Crystal & Space group & Method & Unit-cell parameter a [Å] & Length of lattice vector b [Å] & Lattice constant c [Å] \\
\hline
orthorhombic KH3Se2O6 & Pbcn & r²SCAN+rVV10 & 15.927 & 6.075 & 6.246 \\